First-principles data

## the gas-phase oxidative addition Ir(CH2CHCH2)(CO)3 + CH3OH → IrH(CH2CHCH2)(CH3O)(CO)3
PW6B95-D3(BJ)//ωB97X-D3(BJ) results
remark: the same calculation in ωB97M-V missed its lab check on activation energies
H(TS) − H(separated reactants) at 298 K on the singlet (S = 0) surface: 195.8 kJ/mol

## gas-phase reaction RhF3 + NH3 → RhF2(NH2) + HF
CCSD(T)//ωB97M-V results
remark: not checked against measurements; the saddle lies below the separated products; the program warned about an electronic state; the reactants first form a complex; the barrier from the reactants' complex may be much higher
single-step enthalpy barrier at 298 K from separated reactants: -68.1 kJ/mol

## homogeneous gas-phase protolytic reaction between WCl2F4 and HCl producing WCl3F3 and HF
CCSD(T)//ωB97X-D3(BJ) results
remark: the same calculation in ωB97M-V missed its lab check on activation energies; its basis overbinds saddles with such heavy atoms, so the barrier is probably too low
H(TS) − H(separated reactants) at 298 K on the singlet (S = 0) surface: 101.2 kJ/mol

## gas-phase protolysis NiCp2 + CH3C(O)OH → Ni(CH3C(O)O)Cp + CpH
PBE0-D3(BJ)//ωB97X-D3(BJ) results
remark: the same calculation in ωB97M-V missed its lab check on activation energies
enthalpy of activation at 298 K (triplet pathway, from separated reactants): 57.2 kJ/mol